Task: estimate the WC result for C2CdGeTi4 (P-6m2).
Answer: DOS near EF (about ±0.2 eV) 0.451 states/eV per atom

Q: What does PBEsol give for CNNbZr (Pmma)?
A: The E_form is -1.17 eV/atom.

Q: What does PET-OMat-S (machine-learned potential) give for CoPt2Si6 (P-3m1)?
A: The E_form is -0.44 eV/atom.

Task: estimate the PBEsol result for Ag2GeLaSi (I4mm) (-1.2% (001) biaxial strain) (remark: without LO-TO splitting).
Answer: highest Γ-point phonon frequency 358 cm^-1

Q: What does vdW-DF3-opt1 give for Au4K4SSe2Te (Imm2) (remark: doubtful: it relaxed to a cell whose proportions differ from the given one's by over 8%)?
A: The theoretical energy gap is 1.75 eV.

Q: What does r²SCAN give for MoO12Y6 (R-3) (+1.5% [11-20]/[1-100] shear strain)?
A: The static k value is 27.7.

Q: What does HSE06 give for Al2TaC3 (P-3m1) (-2% biaxial strain in the (10-10) plane)?
A: The average volume per atom is 9.9 A^3/atom.

Q: What does HSE06 give for AlAsBiP (R3m)?
A: The average volume per atom is 27.5 A^3/atom.

Q: What does vdW-DF3-opt2 give for AuCdCuGeS3Te (P1)?
A: The theoretical energy gap is 0.27 eV.

Q: What does r²SCAN give for Al8LuZr3 (P3m1)?
A: The electrical resistivity at 300 K is 31.5 uOhm cm.

Task: estimate the PBEsol result for MgPb3S4 (P3m1).
Answer: hole eff. mass (directional harmonic avg.) 0.747 m0

Task: estimate the r2SCAN+D3(BJ) result for Mo2S7SeW2 (P1).
Answer: E_form -0.99 eV/atom